With MN12-SX, we obtain for Pb$_4$SSe$_2$Te (space group No. 66) an E$_{onset}$ (α = 10 μm⁻¹) of 2.070 eV, a reflectivity at 589 nm of 46.60 %, a n(589 nm) of 5.248, a n(193 nm) of 0.731 and an imaginary refractive index (193 nm) of 1.728.
Calculations on PdPt$_2$Fe (space group No. 47) with hybrid DFT (HSE06) yield a calculated bandgap of 0.00 eV.